Simulation summary

formula, space group, case, theory, volume [Å3/atom]
Nb3WMo4, P4/mmm, -, LDA, 16
CoCu4In3, "P3m1, No. 156", -, MACE-MPA-0 (machine-learned potential), 17
LaRuAuGa2, "P4/nmm, No. 129", -, optPBE-vdW, 21
RuO4, "C2/c, No. 15", +2% isotropic strain within the (001) plane, BEEF-vdW, 19